Calculated properties

[LAK on r2SCAN geometries] amorphous In-Zn oxide (In:Zn = 1:2), O atom (of a hydroxyl; neighbours In at 2.17 Å (which has 5 O), In at 2.33 Å (6 O), In at 2.34 Å (5 O); H at 0.970 Å; 0.97 Å from the defect) at interstitial H (charge +1; as a hydroxyl; nearest metals In at 2.5 Å, In at 2.5 Å, In at 2.6 Å, In at 2.7 Å and In at 3.5 Å) (remark: such values missed their lab check; a learned potential made the glass; includes a lasting rearrangement of the glass): quadrupole coupling C_Q of ¹⁷O = -5.63 MHz, field-gradient asymmetry η = 0.22
[r2SCAN with semicore states] indium gallium oxide (amorphous, 1 In per 2 Ga), O atom (bonded to 2 In and 1 Ga at 1.82 to 2.10 Å), defect-free, quenched sample 8 (remark: such values missed their lab check; a learned potential made the glass): quadrupole coupling C_Q of ¹⁷O = 5.70 MHz